{"compound": "ScPdIn5", "space_group": "P4/mmm", "method": "DFT (r2SCAN)", "Bader volume averaged over Sc sites [Å^3]": 13.2, "Bader volume averaged over Pd sites [Å^3]": 21.1, "Bader volume averaged over In sites [Å^3]": 24.4}